DFT results

crystal  space group  theory  monolayer thickness t (top to bottom atomic plane) [Å]  centre-to-centre layer separation in the crystal [Å]  shortest interlayer contact [Å]
CrGeSe4  C2/m  r2SCAN+rVV10  3.02  5.89  3.63